Calculated properties

amorphous Ga-Zn oxide (Ga:Zn = 5:1), O atom (of a hydroxyl; neighbours Ga at 1.87 Å (which has 4 O), Ga at 1.91 Å (4 O); H at 1.009 Å; 1.01 Å from the defect) at interstitial H (charge +1; as a hydroxyl; nearest metals Ga at 2.4 Å, Ga at 2.5 Å, Ga at 2.5 Å, Zn at 3.0 Å and Ga at 3.1 Å) by r²SCAN ΔSCF (remark: a learned potential made the glass; without the cell's charged background, about 0.2 eV higher per unit of positive charge) => core-level O 1s binding-energy shift (relative to its element's mean in the defect-free film) 1.88 eV
tetragonal HfO2 in P42/nmc with Ca at 3.12% of the cation sites, compensating O vacancies at 1.56% and non-compensating O vacancies at 3.12% of the O sites, stress-free, one quasi-random Hf31CaO61 cell by r²SCAN+rVV10 (remark: the tetragonal cell is distorted, and is tetragonal only on average) => density 10.291 g/cm³, effective polar phonon frequency 222 cm-1
SiO2(101) (α-cristobalite, 4.9 single silanols/nm²), band of the torsion of OH bonded to Si (one mode per cell) at the reacting site before the step O-HfCl(OH)2* + H2O → O-Hf(OH)3* + HCl (earlier: HfCl4 binds at O-H and loses Cl as HCl, then H2O replaces the grafted group's Cl with OH, releasing HCl (twice)), 1.6 nm² cell by rev-vdW-DF2 (remark: not checked against measurements) => infrared intensity (per cell, field normal to the surface) 16 km/mol
an N vacancy with added 2 H near the interface of Al2O3 on GaN(0001), 4.1 Å into the GaN from interface 1, the Ga face, (0001), of GaN against Al2O3 by HSE06 (remark: one site in one model) => net spin moment (charge state -1) 0.00 μB